Formula  Functional  Remark  Dens. [g/cc]
amorphous Si34Ge26Te40  r2SCAN+rVV10  a learned potential made the glass  4.56